First-principles data

At the MACE-MPA-0 (machine-learned potential) level, HfAl₂Mn₃ intermetallic in #123 (+3.6% [100]/[001] shear strain) (remark: without LO-TO splitting) shows a maximum zone-center phonon frequency (no LO-TO splitting) of 264 cm^-1.
According to SevenNet-l3i5 (machine-learned potential), TiNb₅ intermetallic in #65 (external pressure of 7.5 GPa) (remark: without LO-TO splitting) has a maximum zone-center phonon frequency (no LO-TO splitting) of 211 cm^-1.